## an O vacancy with added N near the interface of amorphous Al2O3 on bixbyite In2O3(001), 7.3 Å into the bixbyite In2O3 from interface 1
TASK results
remark: one site in one model; includes a wider rearrangement of the stack; the same calculation in HSE06 missed its lab check
+3/+2 transition level above the VBM of bixbyite In₂O₃: 0.40 eV